Computed values

| Formula | Space group | experimental value | Theory | Result |
|---|---|---|---|---|
| rhombohedral MnVTe2 | R-3m | Mn0.5V0.5Te (alloy, NiAs type, P63/mmc): ordered moment = 4.8 μB (for Mn, saturation moment per Mn ion, neutron diffraction) | r²SCAN+rVV10 | maximum atomic magnetic moment μ_max 4.39 μB; μ_0M_s 0.00 T; energy change from FM to the most stable non-FM ordering -23 meV per magnetic atom |
| monoclinic Fe2O2F | C2/c | - | r²SCAN+rVV10 | frozen-geometry energy gain of ferromagnetic over antiparallel order -226.8 meV per magnetic atom; change in E_AFM − E_FM per 1% volume expansion 6.59 meV per magnetic atom; relative volume difference between parallel and antiparallel spin alignments (parallel minus antiparallel) 2.35 %; local moment size ratio m_FM/m_AFM 1.04; relative reduction in E_FM − E_AFM at ΔV/V = +1% 2.9 %; E_↑↑ − E_↑↓ with the same cell and atomic positions for both spin configurations 227 meV per magnetic atom |
| V5Mo3CrSn | Cm | - | GGA-PBE | calculated density 8.12 g cm⁻³; energy relative to the most stable decomposition products 20 meV atom⁻¹; energy of cohesion 5.38 eV per atom; DOS at the Fermi level 0.82 per eV per atom |
| triclinic Li2TlC3N3 | P1 | - | a learned potential, on a structure that the potential relaxed and DFT didn't | equilibrium volume V_0 from ML force field relaxation only (no DFT relaxation) 16.85 Å3/atom; energy of formation ΔE_f from a machine-learned interatomic potential at the geometry optimized with that potential rather than DFT -0.056 eV per atom; energy relative to competing phases from a machine-learning potential, on a geometry optimized with the potential but not with DFT 345 meV atom⁻¹ |